bare α-quartz SiO2(0001), closed by siloxane bridges, etch step (*O)4Si + HF(g) + NH3(g) → (*O)3SiF + *OH + NH3(g) (HF breaking the Si-O back bond, with NH3 as the proton's relay), 1.44 nm² cell / HSE06-D3(BJ)//r2SCAN+rVV10 (remark: not checked against measurements) / pre-reaction coadsorption energy of the two molecules (negative values indicate binding): -0.92 eV / energy of reaction for the most favourable site examined, with reactants and products at infinite separation: -1.00 eV